First-principles data

Within r2SCAN molecular dynamics, one impact of a neutral 48 eV Ar atom on graphite(0001) surface (incident at 90° to the surface plane, undeflected path 0.70 Å from one C and 0.72 Å from a second, both in the topmost layer, target temperature 0 K, depth increasing inward from the highest host atom) (remark: one trajectory, not a mean) is found to have a projectile nearest-neighbour distance after 0.9 fs of 3.39 Å, a projectile nearest-neighbour distance after 5.1 fs of 2.76 Å, a projectile nearest-neighbour distance after 9.4 fs of 2.15 Å, a projectile nearest-neighbour distance after 14.1 fs of 1.64 Å, a projectile nearest-neighbour distance after 17.3 fs of 1.46 Å and a projectile nearest-neighbour distance after 21.5 fs of 1.50 Å.